wurtzite aluminium nitride [P63mc], substitutional platinum impurity at the aluminum site (PtAl), charge +2, spin 1/2, about Cs symmetry, nucleus: N with 4 Al at 1.86 to 1.91 Å, 4.78 Å from the atom with the most spin, mean of 2 alike by DFT-HSE06 → principal component of A(¹⁴N) with the smallest absolute value 1.50 MHz, intermediate-magnitude principal value of the ¹⁴N hyperfine tensor 1.51 MHz, ¹⁴N HFC tensor principal value of greatest magnitude 4.74 MHz, core-polarization correction to the ¹⁴N Fermi-contact hyperfine coupling -1.01 MHz